First-principles data

- Mg₃Au (space group P6₃/mmc), -0.8% (0001) biaxial strain: EAM (force field) energy relative to the unstrained cell 1.124 meV/atom, mean in-plane stress, positive in tension -1.013 GPa
- WMoO6 (space group P4mm), +1.2% biaxial strain in the (001) plane: PET-OMat-S (machine-learned potential) energy relative to the unstrained cell 5.352 meV/atom, mean in-plane stress, positive in tension 4.976 GPa
- Ni₆GeSi (space group P4/mmm), -2.4% (001) biaxial strain: PET-OMat-S (machine-learned potential) energy relative to the unstrained cell 13.12 meV/atom, mean in-plane stress, positive in tension -8.326 GPa
- Pt₂SnSi (space group Pmn2₁), +1% (001) biaxial strain: PBEsol (remark: doubtful) energy relative to the unstrained cell 2.500 meV/atom
- Co₂GaAl (space group P4/mmm), +1.6% (100) biaxial strain: PET-MAD-S 1.6 (machine-learned potential) energy relative to the unstrained cell 5.494 meV/atom, mean in-plane stress, positive in tension 4.867 GPa
- CaTl₂Si₂ (space group P4mm), -1% (110) biaxial strain: revPBE+D3(BJ) energy relative to the unstrained cell 1.234 meV/atom, mean in-plane stress, positive in tension -0.704 GPa
- In2Ga3As5 (space group Imm2), -2.4% biaxial strain in the (001) plane: PBE energy relative to the unstrained cell 8.898 meV/atom, mean in-plane stress, positive in tension -2.306 GPa
- GaAlN2 (space group P3m1), -1% biaxial strain in the (0001) plane: SevenNet-0 (machine-learned potential) energy relative to the unstrained cell 2.949 meV/atom, mean in-plane stress, positive in tension -4.303 GPa